r²SCAN+rVV10 run on GeS₂ in the amorphous state, one Kr atom, static, min.-energy site, 1 cell, d(center–nearest atom) = 3.81 Å in pristine glass, min. contact d(Kr···S) = 3.82 Å (remark: a learned potential made the glass) finished: QTAIM charge of Kr = -0.01 e, largest single-atom displacement of the glass network = 0.04 Å, glass-network distortion energy ΔE_dist = 0.00 eV